Computed values

At the PBEsol level, Zr3PtSi4 (space group Pm, No. 6) shows an average distance from the Pt site to its 7 nearest neighbors of 2.698 angstrom.